Calculated properties

α-Al2O3 (space group R-3c), Hf on Al's site next to interstitial H, in its lowest form at each charge; DD-r2SCAN (remark: not checked against measurements); lowest eigenvalue of the elastic dipole tensor in charge state 0 (positive for lattice expansion): 13.7 eV; middle principal value of the elastic dipole tensor Pij at q = 0 (positive = expands the crystal): 26.3 eV; elastic dipole tensor, max. principal value (q = 0, > 0 for expansion): 26.3 eV